Formula; Symmetry; Theory; Result
C₁₀H₁₂O₄N₂; P-1; r²SCAN+rVV10; "electron DOS effective mass 8.6 mₑ; effective density of states in the conduction band at room temperature 6.4e+20 cm^-3; energy separation between the two lowest conduction bands 0.10 eV; hole effective mass m_h* 2.3 mₑ; hole DOS mass m_dh 2.4 mₑ; 300 K effective density of valence-band states N_V 9.5e+19 cm^-3"
Y3MnS6; Cmc21; DFT-r2SCAN; "electron DOS effective mass 7.1 mₑ; effective density of states in the conduction band at room temperature 4.7e+20 cm^-3; spacing of the two lowest conduction bands in the spin channel of the CBM 0.00 eV; hole effective mass m_h* 8.8 mₑ; hole DOS mass m_dh 9.1 mₑ; 300 K effective density of valence-band states N_V 6.9e+20 cm^-3"
PuSbCl₆; R-3; r²SCAN+rVV10; "electron DOS effective mass 3.7 mₑ; effective density of states in the conduction band at room temperature 1.8e+20 cm^-3; spacing of the two lowest conduction bands in the spin channel of the CBM 0.01 eV; opposite-spin CB edge relative to the overall CB minimum 1.37 eV; hole DOS mass m_dh 23 mₑ; 300 K effective density of valence-band states N_V 2.9e+21 cm^-3"
CsRbPbF₆; P312; DFT-r2SCAN; "electron DOS effective mass 1.4 mₑ; effective density of states in the conduction band at room temperature 4.1e+19 cm^-3; energy separation between the two lowest conduction bands 3.81 eV; hole effective mass m_h* 19 mₑ; hole DOS mass m_dh 19 mₑ; 300 K effective density of valence-band states N_V 2.1e+21 cm^-3"
Cs₂SnIBr₅; I4mm; r²SCAN+rVV10; "electron DOS effective mass 0.34 mₑ; effective density of states in the conduction band at room temperature 5e+18 cm^-3; energy separation between the two lowest conduction bands 3.95 eV; hole effective mass m_h* 1.4 mₑ; hole DOS mass m_dh 2.9 mₑ; 300 K effective density of valence-band states N_V 1.2e+20 cm^-3"
C₁₂S₂Cl₁₀; C2/c; r²SCAN+rVV10; "electron DOS effective mass 1.9 mₑ; effective density of states in the conduction band at room temperature 6.4e+19 cm^-3; energy separation between the two lowest conduction bands 0.05 eV; hole effective mass m_h* 4.0 mₑ; hole DOS mass m_dh 5.8 mₑ; 300 K effective density of valence-band states N_V 3.5e+20 cm^-3"
Li2Ag2MgF6; C2/m; DFT-r2SCAN; "electron DOS effective mass 0.72 mₑ; effective density of states in the conduction band at room temperature 1.5e+19 cm^-3; hole effective mass m_h* 4.8 mₑ; hole DOS mass m_dh 10 mₑ; 300 K effective density of valence-band states N_V 7.9e+20 cm^-3; energy separation between the two highest valence bands 0.03 eV"
CsVO(SO₄)₂; P2₁/c; DFT-r2SCAN; "electron DOS effective mass 16 mₑ; effective density of states in the conduction band at room temperature 1.6e+21 cm^-3; energy separation between the two lowest conduction bands 0.00 eV; hole DOS mass m_dh 25 mₑ; 300 K effective density of valence-band states N_V 3.1e+21 cm^-3; energy separation between the two highest valence bands 0.00 eV"
C18H12N2S2; C2; r²SCAN+rVV10; "electron DOS effective mass 7.1 mₑ; effective density of states in the conduction band at room temperature 4.8e+20 cm^-3; energy separation between the two lowest conduction bands 0.12 eV; hole effective mass m_h* 3.4 mₑ; hole DOS mass m_dh 3.1 mₑ; 300 K effective density of valence-band states N_V 1.4e+20 cm^-3"
Ba₃Si₂As₄; C2/c; r²SCAN+rVV10; "electron DOS effective mass 0.56 mₑ; effective density of states in the conduction band at room temperature 1.1e+19 cm^-3; energy separation between the two lowest conduction bands 0.88 eV; hole effective mass m_h* 1.8 mₑ; hole DOS mass m_dh 3.1 mₑ; 300 K effective density of valence-band states N_V 1.4e+20 cm^-3"
CsScV2O7; C2; DFT-r2SCAN; "electron DOS effective mass 5.2 mₑ; effective density of states in the conduction band at room temperature 3e+20 cm^-3; energy separation between the two lowest conduction bands 0.24 eV; hole effective mass m_h* 4.7 mₑ; hole DOS mass m_dh 4.9 mₑ; 300 K effective density of valence-band states N_V 2.7e+20 cm^-3"
C₁₆H₁₂BrN₃S; P-1; r²SCAN+rVV10; "electron DOS effective mass 5.4 mₑ; effective density of states in the conduction band at room temperature 3.1e+20 cm^-3; energy separation between the two lowest conduction bands 0.10 eV; hole effective mass m_h* 4.3 mₑ; hole DOS mass m_dh 3.8 mₑ; 300 K effective density of valence-band states N_V 1.8e+20 cm^-3"
Mg₂Am₃Sb₃O₁₄; R-3m; DFT-r2SCAN; "electron DOS effective mass 6.2 mₑ; effective density of states in the conduction band at room temperature 3.8e+20 cm^-3; spacing of the two lowest conduction bands in the spin channel of the CBM 0.01 eV; opposite-spin CB edge relative to the overall CB minimum 0.41 eV; hole effective mass m_h* 3.6 mₑ; hole DOS mass m_dh 3.7 mₑ"
La₂MnO₅; P2₁/c; r²SCAN+U; "electron DOS effective mass 1.9 mₑ; effective density of states in the conduction band at room temperature 6.7e+19 cm^-3; spacing of the two lowest conduction bands in the spin channel of the CBM 0.14 eV; hole effective mass m_h* 5.2 mₑ; hole DOS mass m_dh 4.6 mₑ; 300 K effective density of valence-band states N_V 2.5e+20 cm^-3"
CsLiThO₃; Cmcm; DFT-r2SCAN; "electron DOS effective mass 3.3 mₑ; effective density of states in the conduction band at room temperature 1.5e+20 cm^-3; energy separation between the two lowest conduction bands 0.38 eV; hole effective mass m_h* 1.3 mₑ; hole DOS mass m_dh 3.7 mₑ; 300 K effective density of valence-band states N_V 1.8e+20 cm^-3"
CaReO₄Cl; C2/m; DFT-r2SCAN; "electron DOS effective mass 5.8 mₑ; effective density of states in the conduction band at room temperature 3.5e+20 cm^-3; energy separation between the two lowest conduction bands 0.04 eV; hole effective mass m_h* 4.6 mₑ; hole DOS mass m_dh 6.2 mₑ; 300 K effective density of valence-band states N_V 3.9e+20 cm^-3"
Ba₂SmBiO₆; R-3; DFT-r2SCAN; "electron DOS effective mass 0.99 mₑ; effective density of states in the conduction band at room temperature 2.5e+19 cm^-3; energy separation between the two lowest conduction bands 3.74 eV; hole effective mass m_h* 3.3 mₑ; hole DOS mass m_dh 12 mₑ; 300 K effective density of valence-band states N_V 1.1e+21 cm^-3"
C₆H₄Cl₂CuN₂; P2₁/c; r²SCAN+rVV10; "electron DOS effective mass 18 mₑ; effective density of states in the conduction band at room temperature 1.9e+21 cm^-3; spacing of the two lowest conduction bands in the spin channel of the CBM 0.00 eV; hole effective mass m_h* 4.0 mₑ; hole DOS mass m_dh 6.4 mₑ; 300 K effective density of valence-band states N_V 4.1e+20 cm^-3"
Pa₂O₅; C2/c; DFT-r2SCAN; "electron DOS effective mass 9.1 mₑ; effective density of states in the conduction band at room temperature 6.9e+20 cm^-3; energy separation between the two lowest conduction bands 0.00 eV; hole effective mass m_h* 0.83 mₑ; hole DOS mass m_dh 1.1 mₑ; 300 K effective density of valence-band states N_V 2.8e+19 cm^-3"
Na₂ScNpS₄; P2/m; DFT-r2SCAN; "electron DOS effective mass 0.54 mₑ; effective density of states in the conduction band at room temperature 9.9e+18 cm^-3; spacing of the two lowest conduction bands in the spin channel of the CBM 0.09 eV; opposite-spin CB edge relative to the overall CB minimum 0.22 eV; hole effective mass m_h* 0.75 mₑ; hole DOS mass m_dh 2.3 mₑ"
C₁₂H₁₆CuN₂O₈; P-1; r²SCAN+rVV10; "electron DOS effective mass 9.2 mₑ; effective density of states in the conduction band at room temperature 7e+20 cm^-3; spacing of the two lowest conduction bands in the spin channel of the CBM 0.71 eV; opposite-spin CB edge relative to the overall CB minimum 0.68 eV; hole effective mass m_h* 22 mₑ; hole DOS mass m_dh 8.3 mₑ"
FeAuBr₄; P-42c; r²SCAN+U+rVV10; "electron DOS effective mass 5.6 mₑ; effective density of states in the conduction band at room temperature 3.4e+20 cm^-3; spacing of the two lowest conduction bands in the spin channel of the CBM 0.01 eV; hole effective mass m_h* 2.1 mₑ; hole DOS mass m_dh 1.8 mₑ; 300 K effective density of valence-band states N_V 6e+19 cm^-3"
Na₃Ba₂EuBiSb₂; Amm2; r²SCAN+rVV10; "electron DOS effective mass 0.29 mₑ; effective density of states in the conduction band at room temperature 4e+18 cm^-3; spacing of the two lowest conduction bands in the spin channel of the CBM 0.29 eV; opposite-spin CB edge relative to the overall CB minimum 0.17 eV; hole effective mass m_h* 14 mₑ; hole DOS mass m_dh 5.6 mₑ"
K3La(PO4)2; P21/m; DFT-r2SCAN; "electron DOS effective mass 36 mₑ; effective density of states in the conduction band at room temperature 5.4e+21 cm^-3; energy separation between the two lowest conduction bands 0.00 eV; hole effective mass m_h* 12 mₑ; hole DOS mass m_dh 18 mₑ; 300 K effective density of valence-band states N_V 1.9e+21 cm^-3"